First-principles data

| formula | symmetry | case | functional | density of states within about 0.4 eV of the Fermi level [states/eV per atom] |
|---|---|---|---|---|
| V5RuGe2 | P-4m2 | Fe_{Ru}, 1 out of 4 | OFR2 | 0.628 |